First-principles data

reaction Ru(Me-amd)2* + O* → Ru(CH3NC(CH2)NCH3)(Me-amd)* + OH* on Ru(10-11), Me-amd: N,N'-dimethylacetamidinate by harmonic transition-state theory on rev-vdW-DF2 (remark: this method missed its lab check on barriers; a lower path, on which other bonds change too, may exist) → log₁₀(k1/s⁻¹), forward step, per site with θ = 1 for each adsorbed reactant, T = 200 °C -0.7, log₁₀(k1/s⁻¹), forward step, per site with θ = 1 for each adsorbed reactant, T = 300 °C 1.8, log₁₀(k1/s⁻¹), forward step, per site with θ = 1 for each adsorbed reactant, T = 400 °C 3.6, log₁₀(k_−1/s⁻¹), reverse step, per site with θ = 1 for each reacting adsorbate, T = 300 °C 2.6
loss of one O atom from adsorbed MoOF₂ to the Mo(110) surface, leaving MoF₂* and O* by harmonic transition-state theory on rev-vdW-DF2 (remark: this method missed its lab check on barriers; the saddle has no imaginary mode on a rigid slab; the barrier may be too low, as DFT didn't follow the whole path) → base-10 logarithm of the forward reaction rate constant in s⁻¹ at 200 °C 9.9, base-10 logarithm of the forward reaction rate constant in s⁻¹ at 300 °C 10.3, base-10 logarithm of the forward reaction rate constant in s⁻¹ at 400 °C 10.6, log₁₀(k_−1/s⁻¹), reverse step, per site with θ = 1 for each reacting adsorbate, T = 300 °C 4.7
CH₃CH₂CH₂C* ⟶ CH₃CH₂CHC* + H* at the Al-terminated (110) facet of γ-phase TiAl by harmonic transition-state theory on r2SCAN+rVV10//rev-vdW-DF2 (remark: the same calculation in rev-vdW-DF2 missed its lab check on barriers; the slab's lower magnetic state isn't used) → base-10 logarithm of the forward reaction rate constant in s⁻¹ at 200 °C 4.2, base-10 logarithm of the forward reaction rate constant in s⁻¹ at 300 °C 5.7, base-10 logarithm of the forward reaction rate constant in s⁻¹ at 400 °C 6.7, log₁₀(k_−1/s⁻¹), reverse step, per site with θ = 1 for each reacting adsorbate, T = 300 °C 4.6
the reaction HCHO* → HCO* + H* on Si-terminated NiSi2(111) by harmonic transition-state theory on RPBE//rev-vdW-DF2 → base-10 logarithm of the forward reaction rate constant in s⁻¹ at 200 °C -1.0, base-10 logarithm of the forward reaction rate constant in s⁻¹ at 300 °C 1.4, base-10 logarithm of the forward reaction rate constant in s⁻¹ at 400 °C 3.1, log₁₀(k_−1/s⁻¹), reverse step, per site with θ = 1 for each reacting adsorbate, T = 300 °C 6.0, reactive sticking coefficient at 300 °C (log10) -8.6